| crystal | system | method | remark | initial-state O 1s binding-energy shift (relative to its element's mean in the defect-free film) [eV] | initial-state O 1s binding-energy shift (relative to the same atom without the defect) [eV] |
|---|---|---|---|---|---|
| amorphous InGaZnO₄ generated with a cooling rate of 3 K/ps | O atom (bonded to 3 Ga; 2.90 Å from the defect) at interstitial H (charge -1; as H on metal; nearest metals Zn at 1.7 Å, Zn at 1.9 Å, In at 2.2 Å, Ga at 2.7 Å and Ga at 3.1 Å) | DFT (r2SCAN) | not checked against measurements; a learned potential made the glass; usually not the lowest form at this charge; includes a lasting rearrangement of the glass; without the cell's charged background, about 0.2 eV higher per unit of positive charge; with the core hole its sign may differ | -0.01 | 0.16 |